Calculated properties

According to r²SCAN+rVV10, the removal of one surface atom as CuI(g) on copper (111) surface, bare before adsorption, with 13.7 × 10¹⁴ I atoms/cm² adsorbed (0.66 nm² slab cell) (remark: not checked against measurements; a rebuilt layer, which a real surface needn't reach; an upper bound; r2SCAN+rVV10's magnetism here may be an artefact) has an energy cost of removal at the easiest site found, with any ligands abstracted from the surface of 3.50 eV. At the r²SCAN+rVV10 level, the removal of one surface atom as WF4(g) on tungsten (110) surface, bare before adsorption, with 28.3 × 10¹⁴ F atoms/cm² adsorbed (0.85 nm² slab cell) (remark: not checked against measurements; a rebuilt layer, which a real surface needn't reach; an upper bound) shows an energy cost of removal at the easiest site found, with any ligands abstracted from the surface of 4.41 eV. According to HSE06//r²SCAN+rVV10, the removal of one surface atom as PF3(g) on initially clean InP(110) after adsorption of 8.2 F atoms per nm² (1.47 nm² slab cell) (remark: not checked against measurements; a rebuilt layer, which a real surface needn't reach; an upper bound) has an energy cost of removal at the easiest site found, with any ligands abstracted from the surface of 1.03 eV. According to r²SCAN+rVV10, the removal of one surface atom as Ag(g) on silver (111) surface, bare before adsorption, with 4.6 × 10¹⁴ Cl atoms/cm² adsorbed (0.86 nm² slab cell) (remark: not checked against measurements; an upper bound) has an energy cost of removal at the easiest site found, with any ligands abstracted from the surface of 3.52 eV. According to RPBE//r²SCAN+rVV10, the removal of one surface atom as Ni(g) on initially bare Ni(100), after adsorbing 16.7 H per nm² (0.96 nm² cell) (remark: not checked against measurements; an upper bound; its electronic state is in doubt) has an energy cost of removal at the easiest site found, with any ligands abstracted from the surface of 4.70 eV. According to HSE06//r²SCAN+rVV10, the removal of one surface atom as AlF3(g) on AlN(10-10), with one F on each top Al and one H on each top N, after replacing 4.3 N per nm² by 3 F each (0.93 nm² slab cell) (remark: not checked against measurements; a rebuilt layer, which a real surface needn't reach; an upper bound) has an energy cost of removal at the easiest site found, with any ligands abstracted from the surface of 2.52 eV. According to RPBE//r²SCAN+rVV10, the removal of one surface atom as H2O(g) on hydroxylated rutile SnO2(110), with 4.7 terminal OH and 4.7 bridging OH per nm², after adsorbing 4.7 HCl per nm² (1.29 nm² slab cell) (remark: not checked against measurements; an upper bound; sensitive to the slab's thickness) has an energy cost of removal at the easiest site found, with any ligands abstracted from the surface of 0.49 eV. According to rev-vdW-DF2//r²SCAN+rVV10, the removal of one surface atom as SiF2(g) on Si(100)-(2×1), with one Cl on each dimer atom, after replacing 3.4 Cl per nm² by F (1.18 nm² cell) (remark: not checked against measurements; an upper bound) has an energy cost of removal at the easiest site found, with any ligands abstracted from the surface of 4.75 eV. According to RPBE//r²SCAN+rVV10, the removal of one surface atom as H2O(g) on surface obtained by adsorbing 2.6 HCl per nm² on the bare (101) face of anatase TiO2 (1.16 nm² slab cell) (remark: not checked against measurements; an upper bound) has an energy cost of removal at the easiest site found, with any ligands abstracted from the surface of 0.56 eV. At the rev-vdW-DF2//r²SCAN+rVV10 level, the removal of one surface atom as H2O(g) on initially bare bixbyite In2O3(111), after adsorbing 6.8 HBr per nm² (1.78 nm² cell) (remark: not checked against measurements; a rebuilt layer, which a real surface needn't reach; an upper bound) shows an energy cost of removal at the easiest site found, with any ligands abstracted from the surface of 0.41 eV. According to r²SCAN+rVV10, the removal of one surface atom as H2O(g) on restructured hexagonal La2O3(0001) surface, hydroxylated with OH groups, onto which 6.7 HF per nm² have been adsorbed (1.20 nm² slab cell) (remark: not checked against measurements; a rebuilt layer, which a real surface needn't reach; an upper bound) has an energy cost of removal at the easiest site found, with any ligands abstracted from the surface of 1.25 eV. At the r²SCAN+rVV10 level, the removal of one surface atom as HfF4(g) on restructured bare (001) surface of monoclinic HfO2 following uptake of 8.5 HF per nm² (1.05 nm² slab cell) (remark: not checked against measurements; a rebuilt layer, which a real surface needn't reach; an upper bound) shows an energy cost of removal at the easiest site found, with any ligands abstracted from the surface of 5.36 eV.